Simulation summary

1. IGZO (InGaZnO4) [P2/m, #10], vacancy–gallium complex (VIn–GaZn), ordered-cation cell, In site, coordination number 6 (O), d_avg = 2.19 Å, M = 1 μB (q = +1), M = 2 μB (q = 0), metastable at q = +1: HISS (remark: may be a broken-symmetry spin state; one charge is never the lowest (negative U); the same atoms are lower as another defect; this method missed its lab check) charge-state transition level (0/+) referenced to the VBM 1.13 eV, charge-state transition level (0/+) under the CBM 2.91 eV
2. amorphous In-Ga-O with In:Ga = 1:2, O atom (bonded to 3 Ga; 3.75 Å from the defect) at interstitial H (charge -1; as H on metal; nearest metals Ga at 1.8 Å, In at 2.0 Å, In at 2.7 Å, Ga at 3.2 Å and In at 3.4 Å): HSE06 on r²SCAN geometries (remark: such values missed their lab check; a learned potential made the glass; usually not the lowest form at this charge) ¹⁷O quadrupolar coupling constant C_Q 4.76 MHz
3. hydroxylated α-Al2O3(0001), with 15.3 bridging OH per nm², Co atom (in C5H5Co; bonded to 5 C, and to 3 O of the surface) of the adsorbed product of the step O-H* + CoCp2 → O-Co(C5H5)* + CpH, coverage 0.73 per nm²: r²SCAN on r²SCAN+rVV10 geometries (remark: the program warned about the relaxation's electronic state; the product may have lower forms; less sure, as electrons probably drifted into a level that the hole pulls down) final-state partial charge on Co from Bader analysis, including the charge of the core hole 0.99 e, on-site spin magnetic moment μ_s of Co (XPS final state, with core hole) 1.42 μ_B, number of electrons gained by the adsorbate on core-hole formation from Bader analysis, which overestimates the charge transfer 0.60
4. HI* → H* + I* on C6H6-precovered Mo(110) (1.7 C6H6/nm²), A = 1.75 nm²: RPBE//rev-vdW-DF2 transition-state energy relative to the adsorbed reactant 0.06 eV, activation barrier for the back reaction starting from separately adsorbed products 2.42 eV
5. an intermediate of the gas-phase protolysis Pt(CH3)2(cod) + PH3 → Pt(CH3)(PH2)(cod) + CH4, singlet, whose only reacting bonds are the old Pt-C and the new Pt-P; cod: 1,5-cyclooctadiene: ωB97X-D3(BJ) H-C internuclear distance for the bond formed in going from reactants to products 2.45 Å, Mayer bond order of the H–C bond formed in the reaction 0.04
6. T-phase (P42/nmc) Hf0.5Zr0.5O2 (101) film with 2 layers of metal ions and vacuum on both sides, indexed with a = 3.6 Å, b = 3.6 Å, c = 5.2 Å, Hf and Zr on alternating planes, each surface with 4 × (2 F in place of one O) per 45 Å²: r²SCAN+rVV10 (remark: not checked against measurements; the film left that phase as it relaxed, and what it became depends on the search) magnitude of the vacuum-level step across the film 0.05 eV
7. Ge diffusion along the Σ7 (21-30)[0001] symmetric tilt grain boundary in hcp Ru: PBEsol (remark: the same calculation in r2SCAN missed its lab check; may depend on the cell's width) activation energy difference relative to bulk diffusion, along the easiest direction -2.25 eV, activation energy in the easiest direction minus the bulk value, plus the segregation energy -3.53 eV
8. silicon carbodiimide nitride (Si2CN4) [Aea2, #41], substitutional iron impurity at the silicon site (FeSi), chemical potentials referenced to the elemental phases: rev-vdW-DF2 with HSE06 band edges (remark: not checked against measurements) defect formation energy at mid-gap 3.82 eV, most stable charge state with the Fermi level at midgap -1 e
9. 4H-SiC (11-20), clean, O atom (bonded to H and C) of intact adsorbed acetylacetone (enol), adsorption density 0.93 nm⁻²: r²SCAN on r²SCAN+rVV10 geometries (remark: at best metastable, as a reacted form is lower) Q_Bader of O (ground state) -1.19 e, final-state partial charge on O from Bader analysis, including the charge of the core hole -0.75 e, number of electrons gained by the adsorbate on core-hole formation from Bader analysis, which overestimates the charge transfer 0.40
10. polar orthorhombic (Pca21) Hf0.5Zr0.5O2 with Ca on 6.25% of the cation sites and compensating vacancies on 3.12% of the O sites, -2% biaxial strain relative to the polar phase's (001) plane, lowest-energy orientation for this phase, one Hf15Zr15Ca2O62 SQS cell: r²SCAN+rVV10 CN_eff(O) 3.3, mean interatomic distance from O to its bonded neighbors 2.132 Å
11. monoclinic HfO2(010) film with W(110) top and bottom electrodes and 5.6 × 10¹⁴ cm⁻² of extra oxygen, O atom (bonded to 3 W at 2.01 to 2.19 Å; 3.2 Å from the defect's centre; 1.1 Å outside the electrode's outer plane) at La on Hf's site (2.7 Å into the monoclinic HfO2(010) from the electrode's outer plane) in a stack: PBEsol ΔSCF on r²SCAN geometries (remark: atoms' shifts narrowly missed their lab check; one small model of the interface; includes a wider rearrangement of the stack; atoms move off their sites; the shift's zero is unsure by a few tenths of an eV) O 1s binding energy shift referenced to the average in defect-free monoclinic HfO2(010) at 3–5.5 Å from the metal -0.32 eV, O 1s initial-state BE shift relative to the average for atoms between 3 and 5.5 Å from the metal in pristine monoclinic HfO2(010) 0.64 eV, final-state contribution to the O 1s core-level shift relative to the average line 3 to 5.5 Å from the metal in defect-free monoclinic HfO2(010) -0.96 eV
12. gallium on the silicon site near the interface of Si3N4 on polar-face Al0.25Ga0.75N, 1.9 Å into amorphous Si3N4 from interface 1 (metal-polar Al0.25Ga0.75N(0001)/Si3N4), site bonded to 4 N: HSE06 (remark: one site in one model; shallow levels aren't counted; includes a wider rearrangement of the stack; the defect moves or rebonds away from this site) lowest-energy charge state with the Fermi level at the Al0.25Ga0.75N valence band edge 1 e, lowest-energy charge state with the Fermi level at the Al0.25Ga0.75N CBM -1 e
13. SiO2 on the polar faces of Al0.25Ga0.75N, O atom (bonded to 1 Si at 1.58 Å and 1 Ga at 1.80 Å with an angle of 124°; 3.1 Å from the defect's centre; 1.4 Å into the amorphous SiO2 from the interface at the N face (000-1) of Al0.25Ga0.75N) at an N dangling bond (backed by two Ga and one Al) with O in place of the N (charge 0; 1.1 Å into the Al0.25Ga0.75N from the interface at the N face (000-1) of Al0.25Ga0.75N) in a stack: r²SCAN ΔSCF on HSE06 geometries (remark: atoms' shifts narrowly missed their lab check; one small model of the interface) O 1s chemical shift relative to the same atom in the absence of the defect -0.10 eV
14. the reaction CH3C(CH)C(CH)CH3* → CH3C(C)C(CH)CH3* + H* on Al/Ru-terminated RuAl(110): optB88-vdW//rev-vdW-DF2 (remark: not checked against measurements) ΔE of reaction with adsorbates at infinite separation -0.40 eV
15. gaseous MgCp(iPr), name: (cyclopentadienyl)(isopropyl)magnesium: binary-encounter-Bethe (BEB) theory on G0W0 levels//ωB97X-D3(BJ) (remark: not checked against measurements) incident electron energy at maximum ionization cross section 68 eV
16. YAl3N4 [Cm, #8], substitutional cerium impurity at the aluminum site (CeAl), ordered compound, not a random alloy, Wyckoff site 2a, 4 × N at d_avg = 1.96 Å: r²SCAN with HSE06 band edges (remark: not checked against measurements) zero-phonon line energy E_ZPL for capture of a hole by the defect with charge 0 1.96 eV, relaxation energy for hole capture in charge state 0 0.54 eV, avg. phonon energy (h⁺ capture at q = 0) 68 meV, Huang–Rhys factor S (lower bound, hole capture, q = 0) 8.0, classical nonradiative hole-trapping barrier (defect charge 0 before capture) 0.93 eV, spectral width of the emission at T = 300 K (h⁺ capture, initial q = 0) 0.49 eV
17. CpH adsorbed on Al/Cu-terminated θ-CuAl2(101): rev-vdW-DF2 adsorption zero-point energy difference, adsorbed minus free state 0.02 eV, net charge of the adsorbed species by Bader analysis -1.21 e, work function shift on adsorption at 1 adsorbate per 1.41 nm² -0.42 eV, highest-frequency harmonic mode of the adsorbate 3095 cm^-1
18. clean MgO(100), N atom (bonded to 2 C and W, and to Mg of the surface; one of 2 alike) of intact adsorbed W(NtBu)2(NMe2)2, adsorption density 0.57 nm⁻²: r²SCAN ΔSCF on r²SCAN+rVV10 geometries (remark: its lab check passed, but had no case like this) N 1s binding energy (referenced to the vacuum level of the adsorbate-free surface, calibrated to one measured line) 402.40 eV
19. amorphous In-Zn-O with In:Zn = 1:3, O atom (neighbours Zn at 1.97 Å (which has 4 O), Zn at 2.00 Å (4 O), Zn at 2.03 Å (4 O), Zn at 2.15 Å (4 O); 2.53 Å from the defect) at an O vacancy (charge +2; the missing O was bonded to 4 Zn; nearest metals Zn at 2.2 Å, Zn at 2.4 Å, Zn at 2.5 Å, Zn at 2.8 Å and Zn at 3.5 Å), smeared by 1 eV, energy axis anchored to the peak position measured for ZnO: LAK with a full core hole on r²SCAN geometries (remark: not checked against measurements; a learned potential made the glass) σ_peak (O K-edge absorption, 1st of 4 peaks) 0.78 Mb, O K-edge XAS peak cross-section (peak 2 of 4) 1.10 Mb, O K-edge absorption cross section at the 3rd of 4 peaks 0.56 Mb, O K-edge XAS peak cross-section (peak 4 of 4) 0.45 Mb
20. amorphous mixed oxide of indium, gallium and zinc in the atomic proportions 10:1:1, In atom (bonded to 6 O; 3.01 Å from the defect) at interstitial H (charge -1; as H on metal; nearest metals In at 1.8 Å, In at 2.6 Å, In at 2.9 Å, In at 3.0 Å and In at 3.1 Å): LAK on r²SCAN geometries (remark: such values missed their lab check, which had only other elements; a learned potential made the glass; the structure isn't a minimum in HSE06; usually not the lowest form at this charge) ¹¹⁵In quadrupole coupling C_Q (eQV_zz/h) 221 MHz
21. amorphous mixed oxide of indium, gallium and zinc in the atomic proportions 2:1:3, Ga atom (with a share of the trapped electrons; neighbours O at 1.85, 1.95 and 1.98 Å; nearest metal In at 2.66 Å; 2.41 Å from the defect) at interstitial H (charge -1; as a hydroxyl; nearest metals Zn at 2.4 Å, Ga at 2.4 Å, In at 2.6 Å, In at 2.8 Å and Zn at 3.0 Å): HSE06 on r²SCAN geometries (remark: such values missed their lab check; a learned potential made the glass; metals trap two of the electrons, and in HSE06 such forms are almost never as stable as charge +1) ⁷¹Ga quadrupole coupling C_Q (eQV_zz/h) 26.3 MHz, EFG tensor asymmetry 0.79
22. rutile-type TiO2–SnO2 superlattice with (101) interfaces, 1 and 3 cation planes in turn, stress-free, space group Pc, the ideal rutile cell's axes, single domain at 0 K and fixed strain: r²SCAN+rVV10 with PBEsol's Born charges and ε∞ (remark: this method missed its lab check; undoped rutile TiO2 comes out much too soft) smallest principal component of the static permittivity tensor 14.4, middle principal value of the diagonalised static permittivity tensor 25.4, max. principal static k-value 32.6
23. (110) face of bare copper, ordered monolayer of the amine C18H39N (R-NH2 → RNH2*, R = octadecyl), packing density 3.72 molecules/nm², 1 per supercell: BEEF-vdW on rev-vdW-DF2 geometries (remark: not checked against measurements) bare-surface work function Φ_0 4.66 eV
24. clean (111) surface of Pt, reaction AlMe2* → AlMe* + Me* (further dissociation; following AlMe3 → AlMe2* + Me*; the grafted Al is bonded to three Pt of the surface), surface supercell of 1.07 nm²: transition-state theory on rev-vdW-DF2//r²SCAN+rVV10 (remark: not checked against measurements; a ligand had already left the adsorbed group, unlike in the equation; its electronic state is in doubt; the starting fragment isn't quite the equation's; the starting surface has a lower form) log10 k (s⁻¹) for barrier crossing from the initial state of the path, 100 °C -7.3, log10 k (s⁻¹) for barrier crossing from the initial state of the path, 200 °C -3.3, log10 k (s⁻¹) for barrier crossing from the initial state of the path, 300 °C -0.7, log10 k (s⁻¹) for barrier crossing from the initial state of the path, 400 °C 1.2
25. decomposition of SiHI2* into SiI2* and H* over the Mo/Si-terminated (110) facet of MoSi2 in its tetragonal phase: optB88-vdW//rev-vdW-DF2 (remark: the same calculation in rev-vdW-DF2 missed its lab check) transition-state energy relative to the adsorbed reactant 0.92 eV
26. Ce-doped wurtzite ZnO with Ce on 2.08% of cation sites and charge-compensating vacancies on 2.08% of cation sites, zero stress, one Zn46CeO48 SQS supercell, best unconstrained minimum-energy path found for switching 48 f.u.: HSE06 on r²SCAN+rVV10 geometries (remark: not checked against measurements) polarization switching barrier 47.4 meV per formula unit
27. adsorbed CH4 on RhAl(110) (mixed Al/Rh termination, CH3 precoverage 7.9 nm⁻²), A = 1.01 nm²: rev-vdW-DF2 C–H bond length in the adsorbate 1.10 Å
28. nickel monoaluminide (NiAl) [Pm-3m, #221], interstitial iodine (I_i) diffusion, I on an Al site with the Al atom pushed out at rest, highest saddle for 3D diffusion, I coordinated by 8 Ni and 6 Al, host Al and Ni displaced from lattice sites: r2SCAN shortest iodine-nickel distance 2.47 Å, shortest iodine-aluminum distance 2.70 Å, I–vacancy distance (vacancy on the nearest ideal Al site) 0.21 Å, d(I–nearest vacant Ni site) 2.6 Å
29. dititanium nitride (Ti2N) [P42/mnm, #136], substitutional antimony impurity at the titanium site (SbTi): PBEsol on r²SCAN geometries (remark: not checked against measurements; may not be converged with the cell's size) Sb impurity formation energy, referenced to bulk Sb and bulk Ti 4.28 eV
30. Ge(100)-(2×1), with one H on each dimer atom, band of the scissor of CH2 bonded to C and N (mixed with the antisymmetric deformation of CH3 bonded to N; one mode per cell) at the reacting site after the step Ge-H* + Hf(NEtMe)4 → Ge-NEtMe* + HfH(NEtMe)3, 1.3 nm² cell: PBEsol (remark: the product may have lower forms) ω_harm 1391 cm^-1
31. bare, unpassivated (001) surface of the monoclinic polymorph of HfO2, C atom (in C6H16NSi; bonded to H, N and 2 C; one of 2 alike) of reacted SiH3(NiPr2) (split into C6H16NSi (on Hf and O) and H (on Hf)), adsorption density 0.95 nm⁻²: HSE06 ΔSCF on r²SCAN+rVV10 geometries (remark: its lab check passed, but had no case like this; the surface is metastable, as it has a lower form; other products may be lower) C 1s binding energy (referenced to the vacuum level of the adsorbate-free surface, calibrated to one measured line) 291.32 eV
32. carbon (C) [Fd-3m, #227], sulfur–boron complex (SC–BC), charge 0, spin 1/2, about Cs symmetry, nucleus: C with 3 C at 1.50 to 1.55 Å and 1 S at 1.70 Å, 1.7 Å from the atom with the most spin, mean of 2 alike: HSE06 isotropic ¹³C hyperfine coupling constant 110 MHz, ¹³C anisotropic hyperfine parameter b (A∥ = a + 2b) 10.3 MHz, Voronoi spin population of the atom 0.106 electrons, s-projected spin magnetization within the atom's PAW sphere 0.015 electrons, N_p↑ − N_p↓ in the atom's PAW sphere 0.048 electrons